Computed values

According to HSE12, Mg₂ZnCd₃Se₃Te₃ (space group Cm, no. 8) (remark: doubtful: it includes the strain energy of another functional's geometry) has a MgCdSeTe–ZnCdSeTe mixing energy (R3m endmembers as reference) of -0.039 meV/atom.
According to HSE12, MgZn2Cd3Se3Te3 (space group Cm) (remark: doubtful: it includes the strain energy of another functional's geometry) has a MgCdSeTe–ZnCdSeTe mixing energy (R3m endmembers as reference) of -0.147 meV/atom.